Simulation summary

## HfZrTa2Si2 in I4mm, (100) surface, 3.8 Å film
r²SCAN results
work function: 3.91 eV

## La₄AgZn₂Al(101̄0) surface in R3̄m, rhombohedral, 6.1 Å film
mBEEF results
work function: 3.03 eV

## CrB-type YSi(001) surface, 5.7 Å film
r²SCAN results
work function: 3.11 eV

## NbPd2, (010) film, about 10 Å thick
PBEsol results
work function: 4.50 eV

## TaNb₂Mo₃(101) surface in P4/mmm, tetragonal, 12.1 Å film
r²SCAN results
work function: 3.69 eV

## ScPdAu₄(010) surface in C2/m, monoclinic, 8.6 Å film
r²SCAN results
work function: 4.87 eV

## VRu, (110) film, about 13 Å thick
r²SCAN results
work function: 4.68 eV

## Ta₃V₂C₅(110) surface in I4/mmm, tetragonal, 8.7 Å film
optPBE-vdW results
work function: 3.99 eV

## MoPt in Pmma, (110) surface, 8.1 Å film
r²SCAN results
work function: 4.54 eV

## Sc₃Au₂Cu(110) surface in P4/mmm, tetragonal, 9.4 Å film
r2SCAN+SOC results
work function: 3.66 eV

## CaSc4Pd5 in P4/mmm, (110) surface, 9.4 Å film
LDA results
work function: 3.11 eV

## CaLa₅(110) surface in P4/mmm, tetragonal, 10.3 Å film
PBEsol results
work function: 2.88 eV

## RuPdGa₂, (110) surface slab, about 9 Å thick, with In for the outermost Ga
r²SCAN results
work function: 4.36 eV

## HoCd₂(112̄0) surface in P6/mmm, hexagonal, 9.8 Å film
PBEsol results
remark: doubtful: the run may have ended in a false, metastable or unconverged electronic or spin state
work function: 3.87 eV

## Ba2AgCu in P21/m, (010) surface, 4.6 Å film
LDA results
work function: 1.65 eV

## TaNb₂Ru₅(100) surface in Pbam, orthorhombic, 13.5 Å film
HSE06 results
work function: 4.12 eV

## NpOs₂Si₂(100) surface in I4/mmm, tetragonal, 6.2 Å film
PBEsol results
work function: 4.42 eV

## Sc₃Pt₂Ga₃(101̄0) surface in P6̄2m, hexagonal, 6.1 Å film
HSE06 results
work function: 3.45 eV

## Nb₄Sn₃(101) surface in I4/mmm, tetragonal, 7.0 Å film
HISS results
work function: 3.71 eV

## Ti4VPd3 in P4/mmm, (110) surface, 4.1 Å film
LDA results
work function: 3.86 eV

## TaRuGe(112̄0) surface in P6̄m2, hexagonal, 10.6 Å film
r²SCAN results
work function: 4.55 eV

## CoPt₃(112̄0) surface in R3̄m, rhombohedral, 8.2 Å film
r²SCAN results
work function: 4.91 eV

## Zr4N5, (100) film, about 11 Å thick, with C for the outermost N
r²SCAN results
work function: 2.89 eV

## CaAu₂AgAl₂(112̄0) surface in P3̄m1, trigonal, 11.1 Å film
r2SCAN+SOC results
work function: 4.26 eV